Within r2SCAN, the (001) Ba3Pd3In surface (Cmcm, orthorhombic) (terminated by a half-occupied layer of BaPd, with Ba beneath) is found to have a mean in-plane tensile surface stress of -0.2 N/m.

A dilute Nb solute in TiVMn2 (P4/mmm) was studied in r2SCAN (remark: it replaces Ti; with a chemical potential of -0.21 eV for the replaced atom), where its enthalpy of solution from the pure element equals 0.27 eV.

The (101) surface of Pt2RhSb (P4/mmm) (ending in PtRh over PtSb and, on the other side, ending in PtSb over PtRh) was studied in r2SCAN, where its average surface energy of the two slab faces equals 1.26 J m-2 and its mean direction-averaged surface stress (tensile positive) equals 1.8 N/m.

Within HSE06, interstitial Cu in AgCuS (Pnma) is found to have an E(+1/0) - E_VBM of 1.13 eV and an E_CBM - E(+1/0) of 0.09 eV.

PaOIBr (R3m) was studied in r2SCAN+rVV10, where its E_exfol equals 16.3 meV/Å^2, its E_exf per atom equals 53 meV per atom, its work function difference ΔΦ between the two faces of the monolayer equals 0.33 eV and its net magnetisation M of the isolated layer equals 1 μB per formula unit.

A H interstitial defect complexed with a vacant O site in HZO (HfZrO4) (Pc, monoclinic) (long-range-ordered alloy) was studied in r2SCAN (remark: the atom fills the vacancy), where its E(+3/+1) - E_VBM equals 1.65 eV and its E(+1/−1) - E_VBM equals 4.09 eV.

Within r2SCAN, the (100) Sc6Zn5Sn surface (Cmmm, orthorhombic) (Sc6Zn5Sn-terminated, with Sc6Zn5Sn beneath) is found to have a vacuum work function of 3.92 eV.

Within HSE06, the (110) BeSiAsP surface (Cc, monoclinic) (terminated by a half-occupied layer of As, with Be beneath, from the bulk band edges) is found to have an electron affinity (EA) of 3.60 eV.